{"formula": "half-Heusler AsCdLi", "sg": "F-43m", "xc": "r²SCAN", "difference 1/ε∞ − 1/ε0 behind the cooling": 0.0344}
{"formula": "K2GeAs2", "sg": "Ibam", "xc": "r2SCAN+rVV10", "difference 1/ε∞ − 1/ε0 behind the cooling": 0.0650}